crystal & space group & system & theory & remark & result \\
\hline
wurtzite ZnO & P63mc & Tc on Zn's site, charge +3, spin 1, about C3v symmetry & DD-PBE0 on HSE06 geometries & - & net spin on all the O atoms 0.42 electrons; net spin on all the Tc atoms 1.52 electrons; net spin on all the Zn atoms 0.06 electrons \\
C & Fd-3m & N on C's site next to a vacancy of C, charge 0, spin 1/2, about Cs symmetry, nucleus: C with 3 C at 1.49 to 1.51 Å, 2.68 Å from the atom with the most spin & HSE06 & may be spin-contaminated & isotropic ¹³C hyperfine coupling a -176 MHz; axial ¹³C hyperfine coupling b (A∥ = a + 2b) -53.5 MHz; net spin on the atom (in its Voronoi cell) -0.518 electrons; net s spin on the atom (in its PAW sphere) -0.034 electrons; net p spin on the atom (in its PAW sphere) -0.302 electrons \\
InGaZnO4 & P2/m & Al on Zn's site next to a vacancy of Ga, with its cations ordered, net spin 1 μB at charge -1 and 0 μB at charge -2 & HSE06 + one-dimensional multiphonon theory & one charge is never the lowest (negative U); the same atoms are lower as another defect; the carrier changes its orbital on the way; such values missed their lab check badly, and real capture can be far faster & direct multiphonon capture cross-section at 300 K (electron capture at charge -1) 9.1e-18 cm²; direct multiphonon capture cross-section at 150 K (electron capture at charge -1) 2.6e-18 cm²; direct multiphonon capture cross-section at 450 K (electron capture at charge -1) 1.5e-17 cm²; direct multiphonon capture coefficient at 300 K (electron capture at charge -1) 2.1e-10 cm³/s; activation energy of the capture cross-section near 300 K (electron capture at charge -1) 0.04 eV \\
SiO2(101) (α-cristobalite, 4.9 single silanols/nm²) & - & reaction O-InMe2* + MeNH2 → O-InMe(NHMe)* + CH4 (co-reactant's ligand exchange; following O-H* + InMe3 → O-InMe2* + CH4; the grafted In is bonded to one O and one OH of the surface), slab area 1.63 nm² per cell & HSE06-D3(BJ)//r2SCAN+rVV10 with a CCSD(T) cluster correction & not checked against measurements; includes a rearrangement of the surface & adsorption energy before reaction (negative if bound) -1.07 eV \\
NiSi2 & Fm-3m & F trapped at a vacancy of Ni, F next to 2 Si, one Si atom moved from its own site to a site of Ni & r2SCAN & not checked against measurements & binding energy of interstitial F to the vacancy (positive if they attract, without zero-point energy) 0.92 eV; binding energy of interstitial F to the vacancy (positive if they attract, with zero-point energy) 0.90 eV \\
a-InZnO (In:Zn = 1:5) & - & Zn atom (bonded to 4 O; 2.61 Å from the defect) at interstitial H (charge -1; as H on metal; nearest metals Zn at 1.7 Å, Zn at 1.7 Å, Zn at 2.6 Å, In at 2.6 Å and In at 3.3 Å) & LAK on r2SCAN geometries & such values missed their lab check; a learned potential made the glass; usually not the lowest form at this charge & quadrupole coupling C_Q of ⁶⁷Zn 18.9 MHz \\
Co cluster of 6 atoms on β-Si3N4(10-10) carrying 4.5 NH2/nm² and 4.5 NH/nm² & - & no chemical reaction with the support & HSE06+D3(BJ)//r2SCAN+rVV10 & the same calculation in r2SCAN+rVV10 missed its lab check; may include a change of the surface itself; an atom lies within the surface; the program warned about an electronic state; the flat form isn't level & energy of the heaped or upright form less the flat-lying form -1.00 eV \\
Si0.5Ge0.5(100)-(2×1), with one H on each dimer atom & - & Ti atom (in C6H18N3Ti; bonded to 3 N, and to Si of the surface) of the adsorbed product of the step Si-H* + Ti(NMe2)4 → Si-Ti(NMe2)3* + HNMe2, coverage 0.82 per nm² & HSE06 ΔSCF on r2SCAN+rVV10 geometries & not checked against measurements; one random arrangement of the alloy; the product may have lower forms; less sure for a transition metal in a compound & core-level Ti 2p3/2 binding-energy shift (relative to Ti bonded to 4 N in gaseous Ti(NMe2)4) -0.50 eV \\
V2AlC & P6_3/mmc & Re-on-Al substitution & r2SCAN & - & magnetic moment of Re 0 μB; relaxation volume 0.0 Å³; shortest Re-V distance 2.71 Å; shortest Re-Al distance 2.83 Å \\
Si2N2O & Cmc2_1 & sinoite structure, axes c < b < a, shear on (100) along [001], other stresses relaxed & PBEsol & the same calculation in r2SCAN missed its lab check & ideal shear strength (first peak of the true stress) 16.0 GPa \\
amorphous indium gallium zinc oxide with an atomic ratio of In:Ga:Zn = 1:4:1 & - & O atom (bonded to 2 Ga and 1 Zn; 3.23 Å from the defect) at an O vacancy (charge +2; the missing O was bonded to 2 Ga and 2 Zn; nearest metals Ga at 2.0 Å, Zn at 2.4 Å, Ga at 2.8 Å, Zn at 2.9 Å and Zn at 3.3 Å) & HSE06 on r2SCAN geometries & such values missed their lab check; a learned potential made the glass & quadrupole coupling C_Q of ¹⁷O 4.26 MHz \\
amorphous indium gallium zinc oxide with an atomic ratio of In:Ga:Zn = 1:1:2 & - & In atom (neighbours O at 2.05, 2.11, 2.11, 2.12 and 2.13 Å; nearest metal Zn at 2.94 Å; 5.02 Å from the defect) at an O vacancy with one H 3.4 Å away (charge 0; as H on metal; the missing O was bonded to 2 Ga and 1 Zn; the metals nearest to the vacant site are Ga at 1.3 Å, Ga at 2.0 Å, Zn at 2.6 Å, Zn at 3.1 Å and Zn at 3.4 Å) & r2SCAN & not checked against measurements; a learned potential made the glass; this method's Ga and In couplings were 30 to 70% too small in two measured radicals; the isotropic part lacks core polarization; this form is never the stable one in HSE06 & isotropic ¹¹⁵In hyperfine coupling 102 MHz; principal ¹¹⁵In hyperfine value (smallest in size) 98.0 MHz; principal ¹¹⁵In hyperfine value (middle in size) 99.0 MHz; principal ¹¹⁵In hyperfine value (largest in size) 109 MHz \\
wurtzite AlN & P6_3mc & Zr-on-Al substitution adjacent to a Ge-on-Al substitution, charge +1, spin 1/2, about Cs symmetry, nucleus: Ge with 4 N at 1.85 to 1.89 Å, part of the defect, 3.35 Å from the atom with the most spin & DD-PBE0 on HSE06 geometries & this charge is never the stable one & quadrupole coupling eQVzz/h of ⁷³Ge 12.2 MHz; net spin on the atom (in its Voronoi cell) 0.022 electrons \\
H2Se on clean monoclinic ZrO2(-111) & - & molecularly adsorbed at 0.75 per nm² & r2SCAN+rVV10 & at best metastable, as a reacted form is lower in r2SCAN+rVV10 & deformation energy of the surface 0.18 eV; deformation energy of the adsorbate 0.01 eV; interaction energy of the deformed adsorbate and surface -0.86 eV; nonlocal dispersion term of the adsorption energy -0.23 eV; zero-point energy change on adsorption 0.06 eV; highest harmonic wavenumber of the adsorbate 2412 cm-1 \\
second transition state in the aqueous cleavage of the Si-O bond of Si(CH2CH2CF3)(OH)2-OSiH3 (a cluster model of a low-k film or a silane's monolayer) by H3PO4 & - & 3 further explicit waters, etchant at 1 mol/L, associative path; at this point: Si-O breaks & ωB97M-V/SMD//B3LYP-D4 & - & Si-O Wiberg bond order (bond to the leaving group) 0.22; intrinsic atomic orbital charge on the central Si 1.80 e; intrinsic atomic orbital charge on the leaving O -0.86 e \\
diffusion of the pair of substitutional Ni and a vacancy on Cu sites along the (112)[1-10] symmetric tilt grain boundary in θ-CuAl2 & - & - & PBEsol & not checked against measurements & segregation energy from the same defect in bulk CuAl2 (negative if bound) -1.02 eV \\